DFT results

Compound, Method, Remark, Calculated gap with tail states [eV]
amorphous Si42Al30Mg15Y13 oxynitride with 21% N, hybrid DFT (HSE06), a learned potential made the glass, 4.422
non-crystalline Si0.71La0.21Ti0.08O1.895, hybrid DFT (HSE06), a learned potential made the glass, 5.079
"non-crystalline SiAlYOxNy (Si:Al:Y = 56:25:19, O:N = 76:24)", hybrid DFT (HSE06), a learned potential made the glass, 4.731
"non-crystalline AlSiLaOxNy (Al:Si:La = 57:37:6, O:N = 63:37)", hybrid DFT (HSE06), a learned potential made the glass, 4.108
non-crystalline O0.6364Zr0.1818Al0.1818, hybrid DFT (HSE06), a learned potential made the glass, 5.27
non-crystalline Mg0.55Si0.38Ti0.07O1.45, hybrid DFT (HSE06), a learned potential made the glass, 4.799
"non-crystalline SiTaOxNy (Si:Ta = 55:45, O:N = 92:8)", hybrid DFT (HSE06), a learned potential made the glass, 4.104
non-crystalline Si0.41Al0.31Sc0.28O1.705, hybrid DFT (HSE06), a learned potential made the glass, 5.673
non-crystalline Si0.82Mg0.18O1.82, hybrid DFT (HSE06), a learned potential made the glass, 5.738
non-crystalline Si0.61Al0.31Sc0.08O1.805, hybrid DFT (HSE06), a learned potential made the glass, 5.327
amorphous Si90Ta10 oxide, hybrid DFT (HSE06), a learned potential made the glass, 5.799
non-crystalline Si0.94Sc0.06O1.97, hybrid DFT (HSE06), a learned potential made the glass, 6.325
amorphous Al52Si48 oxynitride with 13% N, hybrid DFT (HSE06), a learned potential made the glass, 4.689
amorphous Si79Sc21 oxide, hybrid DFT (HSE06), a learned potential made the glass, 5.675
amorphous Si55Ta45 oxide, hybrid DFT (HSE06), a learned potential made the glass, 5.136
non-crystalline (SiO2)0.837(Al2O3)0.099(Y2O3)0.064, DFT (r2SCAN), a learned potential made the glass, 4.582